{"formula": "ordered AlP0.75Sb0.25", "sg": "Pmm2", "xc": "HISS+SOC", "theoretical E_gap [eV]": 1.32}
{"formula": "ordered Sc0.5In0.5N", "sg": "C2/m", "xc": "mBEEF", "theoretical E_gap [eV]": 1.93}
{"formula": "Ti2NiPt", "sg": "P4mm", "xc": "GGA-PBEsol", "cell volume per atom [A^3/atom]": 14.4}
{"formula": "NbS2", "sg": "R-3m", "case": "-0.5% biaxial strain parallel to (0001)", "xc": "r²SCAN+D3(BJ)", "cell volume per atom [A^3/atom]": 19.6}
{"formula": "sudovikovite (PtSe2)", "case": "+1.5% strain applied along the [11-20] axis", "xc": "DFT-LDA", "remark": "doubtful: it relaxed to a cell whose proportions differ from the given one's by over 8%; without LO-TO splitting", "highest optical phonon frequency at Γ [1/cm]": 219}
{"formula": "NbW2Mo9", "sg": "Immm", "xc": "PET-OMat-S (machine-learned potential)", "remark": "without LO-TO splitting", "highest optical phonon frequency at Γ [1/cm]": 256}
{"formula": "ordered Mg0.75Zn0.25O", "sg": "P4/mmm", "case": "-1.5% strain applied along the [100] axis", "xc": "TM", "theoretical min. direct gap [eV]": 3.598}
{"formula": "BeMg3Te4", "sg": "P-43m", "xc": "HSE12s", "theoretical E_gap [eV]": 3.23}
{"formula": "cubic Fe3O4", "case": "-3% strain applied along the [001] axis", "xc": "r²SCAN+rVV10", "net magnetization [Bohr magnetons per atom]": 2.00, "expt.": "unstrained Fe3O4 (spinel, Fd-3m): saturation moment per atom = 0.576 μB"}
{"formula": "Ta2W3V4", "sg": "P-3m1", "xc": "HSE06 hybrid DFT", "remark": "doubtful: it includes the strain energy of another functional's geometry", "enthalpy of formation [eV per atom]": -0.04}
{"formula": "NbSe", "sg": "P63/mmc", "xc": "r2SCAN meta-GGA", "DOS near EF (about ±0.2 eV) [states/eV per atom]": 0.729, "average electron speed at the Fermi level [10⁵ m/s]": 4.990}
{"formula": "Ag2HgSiTe2Se2", "sg": "Pc", "xc": "DFT-LDA", "remark": "doubtful: it includes the strain energy of another functional's geometry", "mixing energy relative to Ag2HgSiTe4 and Ag2HgSiSe4 in the Pmn21 structure [meV atom⁻¹]": 4.746}
{"formula": "CdZn3SSe3", "sg": "P3m1", "case": "on the lattice of MgZn3SSe3", "xc": "HSE06 hybrid DFT", "theoretical E_gap [eV]": 1.99}
{"formula": "InGaO3 II", "case": "shear strain of +1.5% between the [0001] and [11-20] directions", "xc": "GGA-PBEsol", "theoretical min. direct gap [eV]": 1.757, "expt.": "unstrained InGaO3 (β-Ga2O3 type, C2/m): band gap = 3.3 eV (approximate)"}
{"formula": "Mg3Zn3Se4Te2", "sg": "P3m1", "xc": "PET-OMat-S (machine-learned potential)", "lowest zone-centre optic mode frequency (negative when imaginary) [1/cm]": 23.40}
{"formula": "Ca6HfS8", "sg": "Fm-3m", "xc": "GGA-PBEsol", "direction-averaged optical dielectric constant": 5.294, "isotropically averaged refractive index n(λ → ∞)": 2.301, "Δn (ne − no)": 0.000}